First-principles data

Compound  Symmetry  Case  Functional  Remark  Result
LaY4N5  R-3m  -1% biaxial strain in the (0001) plane  DFT-PBE  -  εzz (z normal to the (0001) plane) 0.513 %
BC8 Sn  -  -1% uniaxial strain along [001]  rev-vdW-DF2  -  D(E) averaged from about 0.2 eV below to about 0.2 eV above EF 0.314 states/eV per atom; elastic strain energy 0.444 meV per atom; longitudinal stress in uniaxial tension (+) or compression (−) -0.427 GPa
monoclinic Fe2CoNiB4  Pm, No. 6  -  DFT-PBEsol  -  mean atomic volume 7.7 Å3/atom
monoclinic InGa5P6  Cm, No. 8  -  r2SCAN+D3(BJ)-ATM  without LO-TO splitting  top zone-centre optical mode 391 cm^-1